{"formula": "ZrSiO4", "sg": "I41/amd", "case": "Pd substituting for Zr, 1 in 6", "xc": "DFT-PBEsol", "calculated widest band gap in the vicinity of the Fermi level [eV]": 2.817, "calculated HOMO-LUMO energy gap ΔEHL [eV]": 0.475, "experimental value": "undoped ZrSiO4 (body-centred tetragonal, I41/amd): band gap = 6.5 eV (approximate)"}
{"formula": "Cs2TiP2", "sg": "Ibam, No. 72", "case": "substitutional vanadium on the Ti site, 1 in every 6 substituted", "xc": "HSEsol", "calculated widest band gap in the vicinity of the Fermi level [eV]": 0.721, "calculated HOMO-LUMO energy gap ΔEHL [eV]": 0.721, "total spin magnetic moment of the cell [μB]": 1, "maximum site-projected spin moment [μB]": 0.926}
{"formula": "Rb2ReBr6", "sg": "Fm-3m, No. 225", "xc": "DFT-PBEsol", "remark": "not the ground state", "calculated widest band gap in the vicinity of the Fermi level [eV]": 0.709, "calculated HOMO-LUMO energy gap ΔEHL [eV]": 0.709}
{"formula": "Rb3PoH", "sg": "R-3m, No. 166", "case": "neutral native Rb interstitial, 35-atom host supercell", "xc": "DSH", "calculated widest band gap in the vicinity of the Fermi level [eV]": 2.664, "maximum site-projected spin moment [μB]": 0.072}